Computed values

oxygen interstitial near the heterointerface of an amorphous Hf0.5Zr0.5O2 film on amorphous SiO2, d = 4.0 Å from interface 1 (a-Hf0.5Zr0.5O2 side), Hf_3O_1 neighbour shell at q = +2, Hf_1Si_1 at q = -2
functional: hybrid DFT (HSE06)
remark: one site in one model; a metastable level; the glass itself may hold the carrier; includes a wider rearrangement of the stack; the defect moves or rebonds away from this site; not converged with the cell's size; this method missed its lab check
(+2/+1) charge transition level above the a-Hf0.5Zr0.5O2 VBM: 0.76 eV
CTL (+2/+1) depth below the a-Hf0.5Zr0.5O2 CBM: 4.55 eV
(+2/+1) charge transition level above the a-SiO2 VBM: 1.52 eV
CTL (+2/+1) depth below the a-SiO2 CBM: 5.96 eV
(+1/0) charge transition level above the a-Hf0.5Zr0.5O2 VBM: 0.04 eV
CTL (+1/0) depth below the a-Hf0.5Zr0.5O2 CBM: 5.27 eV